Calculated properties

When a Pca2_1 HfO2 (100) slab in vacuum (6 cation layers) (c as the polar axis, uptake of 2 NH3 per surface in a 25 Å² cell) is calculated with LDA on r2SCAN+rVV10 geometries (remark: not checked against measurements; it may have no barrier to the lower form; only metastable), the E_surf (mean of both faces, relative to the crystal and free NH3 at 0 K) is 0.27 J/m² and the ΔE vs. bulk m-phase (P21/c) and free NH3 at 0 K is 119.2 meV per cation.

When the (11 -1 1) face of cubic cobalt metal (Fm-3m, #225) (off-cut from (100), not reconstructed) is calculated with RPBE on rescaled PBEsol geometries (remark: not checked against measurements), the E_surf is 2.26 J/m².

We ran PBEsol on r2SCAN+rVV10 geometries on an antipolar o-Hf0.5Zr0.5O2 (010) film (Pbca, freestanding, 6 cation layers thick) (alternating Hf/Zr planes, 2 F substituting for each of 2 O per 51 Å² per side, indexed to a 10.0 × 5.2 × 5.1 Å cell) (remark: not checked against measurements) and found that its E_surf (mean of both faces, relative to the crystal and free HF and H2O at 0 K) is -0.01 J/m², its relative energy (references: monoclinic P21/c bulk, free HF and free H2O, 0 K) is 37.2 meV per cation, its energy of the uncleaved crystal above the bulk monoclinic phase (space group P21/c) is 40.9 meV per cation and its vacuum-level difference ΔE_vac between the two sides (absolute value) is 0.16 eV.